Calculated properties

HSE run on ordered CuHgInTe0.5S2.5 (space group P1, No. 1) (remark: doubtful: it includes the strain energy of another functional's geometry) finished: energy of mixing from CuHgInTe3 and CuHgInS3 in the Cm structure = 18.75 meV/atom
HSE run on CuHgInTe2S (space group P1, No. 1) (remark: doubtful: it includes the strain energy of another functional's geometry) finished: energy of mixing from CuHgInTe3 and CuHgInS3 in the Cm structure = 20.29 meV/atom